Computed values

formula	space group	functional	mean σ<sub>iso</sub>(³¹P) [ppm]	site-to-site variation in ³¹P NMR shielding [ppm]
Cs<sub>2</sub>P<sub>2</sub>S<sub>6</sub>	Immm, No. 71	r2SCAN-L	261	0